DFT results

* bare amorphous InGaZnO4, C atom (in C6H15InN; bonded to 3 H and In) of reacted (3-dimethylaminopropyl)dimethylindium (split into C6H15InN (on O) and CH3 (on In)), coverage 0.86 per nm²: r2SCAN+rVV10 (remark: one small patch, and a learned potential made the glass; other products may be lower) d(C–H) 1.09 Å, d(C–In) 2.15 Å, z − z(top heavy atom of the adsorbate-free surface) 0.9 Å
* BuSH adsorbed on α-cristobalite SiO2(101) with 4.9 single silanols per nm², molecular adsorption, coverage 0.61 nm⁻²: r2SCAN+rVV10 deformation energy of the surface 0.16 eV, energy cost of distorting the adsorbate from its free geometry to its adsorbed geometry 0.05 eV, interaction energy between the deformed adsorbate and the deformed surface -0.93 eV, E_c^nl contribution to E_ads -0.34 eV